Formula & Symmetry & Case & Theory & Result \\
\hline
Rh2Ir & Immm & - & DFT (PBEsol) & formation energy per atom 0.0 eV atom⁻¹ \\
Ti2SSe2Te & P3m1, no. 156 & - & rVV10 & cell volume per atom 23 Å³/atom \\
CaPtGa6 & P4/mmm, no. 123 & - & DFT (r2SCAN) & phonon-limited basal-plane resistivity at room temperature 15.48 μΩ-cm; phonon resistivity ρph parallel to c at room temperature 32.52 μΩ-cm; electron-phonon mass enhancement parameter λ 0.531; electron mean free path at room temperature 8.767 nm \\
MnCoP4 & P2/m, no. 10 & on the lattice of MnRuP4 & PBEsol+SOC & total magnetic moment per atom 0.1 Bohr magnetons per atom \\